According to r2SCAN+rVV10 with HSE06 band edges, monolayer InSe stacked on monolayer MoSeTe (remark: this method failed a lab check: barrier for holes) has a barrier height for holes going from MoSeTe to InSe of 1.414 eV.